With HSE, we obtain for the Be_Ga–Mn_Ga center in wurtzite gallium nitride (charge +1, spin 1, about Cs symmetry, nucleus: Ga with 4 N at 1.92 to 2.04 Å, 3.19 Å from the atom with the most spin, mean of 2 alike) a quadrupole coupling eQVzz/h of ⁶⁹Ga of 27.9 MHz, a field-gradient asymmetry η of 0.46, a net spin on the atom (in its Voronoi cell) of 0.009 electrons, a net s spin on the atom (in its PAW sphere) of 0.003 electrons and a net p spin on the atom (in its PAW sphere) of 0.007 electrons.
Calculations on the Al_Ga–Mg_Ga center in beta-gallium oxide (charge +1, spin 1, on the Ga site with 6 O at a mean 2.00 Å and the Ga site with 6 O at a mean 2.00 Å, about C1 symmetry, nucleus: Ga with 4 O at 1.81 to 1.92 Å, 1.92 Å from the atom with the most spin) with HSE yield a quadrupole coupling eQVzz/h of ⁶⁹Ga of 33.7 MHz, a field-gradient asymmetry η of 0.24, a net spin on the atom (in its Voronoi cell) of -0.005 electrons, a net s spin on the atom (in its PAW sphere) of -0.005 electrons, a net p spin on the atom (in its PAW sphere) of -0.010 electrons and a net d spin on the atom (in its PAW sphere) of 0.006 electrons.